Calculated properties

When Ga on Al's site next to a vacancy of Al in α-Al2O3 [R-3c] (charge 0, spin 3/2, about C1 symmetry, nucleus: O with 3 Al at 1.87 to 1.94 Å, 3.23 Å from the atom with the most spin) is calculated with hybrid DFT (HSE06) (remark: a state with opposed spins is lower; the ground state is unsure), the Fermi contact hyperfine coupling a_iso of ¹⁷O is -16.3 MHz, the ¹⁷O dipolar hyperfine coupling T (A∥ = a_iso + 2T) is -40.6 MHz, the ¹⁷O quadrupole coupling constant is -13.1 MHz, the asymmetry parameter η is 0.22, the N↑ − N↓ in the atom's Voronoi cell is 0.783 electrons and the integrated s spin density inside the atomic PAW sphere is 0.012 electrons.
When Ca on Hf's site next to S on O's site in monoclinic HfO2 [P21/c] (charge +1, spin 1/2, on the O site with 3 Hf at a mean 2.08 Å, about C1 symmetry, nucleus: O with 3 Hf at 2.07 to 2.27 Å and 1 Ca at 2.33 Å, 3.27 Å from the atom with the most spin) is calculated with PBEsol on HSE06 geometries (remark: this charge is never the stable one), the Fermi contact hyperfine coupling a_iso of ¹⁷O is -2.70 MHz, the ¹⁷O dipolar hyperfine coupling T (A∥ = a_iso + 2T) is -2.79 MHz, the ¹⁷O quadrupole coupling constant is 1.57 MHz and the N↑ − N↓ in the atom's Voronoi cell is 0.020 electrons.